Y2Se3 (diyttrium triselenide) (space group R-3c, rhombohedral) was studied in r2SCAN+SOC, where its average volume per atom equals 28.9 Å³ per atom.

MgHfIrGa (space group F-43m) was studied in N12-SX, where its average volume per atom equals 16.7 Å³ per atom.

Within r2SCAN+D3(BJ), Zn4ScCa (space group Pmmm, orthorhombic) (+1% biaxial strain in the (001) plane) is found to have an average volume per atom of 18.6 Å³ per atom.

HgSn5Se6 (space group C2/m, monoclinic) was studied in DFT (PBEsol), where its average volume per atom equals 25.7 Å³ per atom.